First-principles data

[HSE06 hybrid DFT] Au₂SiS₃ (P1̄, #2): calculated direct gap E_g^dir = 3.35 eV
[HSE06 hybrid DFT] BPS3 (R-3): calculated direct gap E_g^dir = 4.08 eV
[HSE06 hybrid DFT] Ba₈Al₁₀O₅(BO₃)₁₂ (P1̄, #2): calculated direct gap E_g^dir = 6.25 eV
[r²SCAN+rVV10] ZnBe₃Se₄ (I4̄2m, #121): calculated direct gap E_g^dir = 3.07 eV
[r2SCAN meta-GGA] SrBiCuS₃ (Pnma, #62): calculated direct gap E_g^dir = 1.63 eV
[HSE06 hybrid DFT] MgIn10Se8S8 (R-3m): calculated direct gap E_g^dir = 1.06 eV
[r2SCAN meta-GGA] AcAs (P6₃/mmc, #194): calculated direct gap E_g^dir = 0.43 eV
[r²SCANh] Cs₂ZrTi₃O₉ (P6₃/m, #176): calculated direct gap E_g^dir = 5.39 eV, volumetric mass density = 4.02 g/cc, energy relative to competing phases = 4 meV/atom